compound  space group  functional  result
triclinic K₄O₇Si₂Zn  P1̄  r2SCAN + spin-orbit coupling  valence spin splitting 0.00 meV; valence spin splitting coefficient α 0.00 eV Å; conduction spin splitting 0.00 meV; conduction spin splitting coefficient α 0.00 eV Å
triclinic Ag₂Cl₆CuRh  P1  r2SCAN + spin-orbit coupling  valence spin splitting 20 meV; valence spin splitting coefficient α 0.12 eV Å; conduction spin splitting 2 meV
monoclinic C₈H₁₂N₁₂  P2₁/c  r2SCAN + spin-orbit coupling  valence spin splitting 0.00 meV; valence spin splitting coefficient α 0.00 eV Å; conduction spin splitting 0.00 meV; conduction spin splitting coefficient α 0.00 eV Å
La2AuAlTe5  Cmc21  r2SCAN + spin-orbit coupling  valence spin splitting 11 meV; valence spin splitting coefficient α 0.40 eV Å; conduction spin splitting 15 meV; conduction spin splitting coefficient α 0.39 eV Å